{"formula": "LiSr3As2H", "sg": "Pnma", "xc": "r²SCAN", "valence-band separation Ev1 − Ev2 [eV]": 0.00}
{"formula": "rhombohedral ordered SnAs0.5P0.5", "sg": "R3m, #160", "xc": "r2SCAN+rVV10", "valence-band separation Ev1 − Ev2 [eV]": 0.30}
{"formula": "rhombohedral yttrium silver chloride (YAg3Cl6)", "sg": "R-3, #148", "xc": "r2SCAN+rVV10", "valence-band separation Ev1 − Ev2 [eV]": 0.00}
{"formula": "rhombohedral lithium dysprosium scandium selenide (Li4DySc3Se8)", "sg": "R-3m, #166", "xc": "r²SCAN", "valence-band separation Ev1 − Ev2 [eV]": 0.00}
{"formula": "monoclinic lithium beryllium fluoride (Li4BeF6)", "sg": "Cc, #9", "xc": "r²SCAN", "valence-band separation Ev1 − Ev2 [eV]": 0.00}
{"formula": "cubic cesium calcium cadmium fluoride (Cs4CaCd3F12)", "sg": "Im-3m, #229", "xc": "r²SCAN", "valence-band separation Ev1 − Ev2 [eV]": 0.52}
{"formula": "trigonal cesium rubidium bismuth chloride (CsRb2Bi2Cl9)", "sg": "P-3m1, #164", "xc": "r2SCAN+rVV10", "valence-band separation Ev1 − Ev2 [eV]": 1.03}
{"formula": "RbAuF6", "sg": "R-3", "xc": "r²SCAN", "valence-band separation Ev1 − Ev2 [eV]": 0.00}
{"formula": "Y2Hf2O7 pyrochlore", "xc": "r²SCAN", "valence-band separation Ev1 − Ev2 [eV]": 0.00}
{"formula": "orthorhombic potassium erbium molybdenum oxide (KErMo2O8)", "sg": "Pbcn, #60", "xc": "r²SCAN", "valence-band separation Ev1 − Ev2 [eV]": 0.00}
{"formula": "Cs2CdV2O6Cl2", "sg": "Cm", "xc": "r²SCAN", "valence-band separation Ev1 − Ev2 [eV]": 0.10}
{"formula": "triclinic H2S·2HF", "sg": "P1, #1", "xc": "r2SCAN+rVV10", "valence-band separation Ev1 − Ev2 [eV]": 1.86}
{"formula": "cubic cesium palladium hydride (Cs2PdH6)", "sg": "Fm-3m, #225", "xc": "r²SCAN", "valence-band separation Ev1 − Ev2 [eV]": 0.00}
{"formula": "triclinic C14H12F12I2N2", "sg": "P-1, #2", "xc": "r2SCAN+rVV10", "valence-band separation Ev1 − Ev2 [eV]": 0.21}
{"formula": "monoclinic RbAuGeSe3", "sg": "C2/m, #12", "xc": "r2SCAN+rVV10", "valence-band separation Ev1 − Ev2 [eV]": 0.03}
{"formula": "C3H11ClNOP", "sg": "P-1", "xc": "r2SCAN+rVV10", "valence-band separation Ev1 − Ev2 [eV]": 0.00}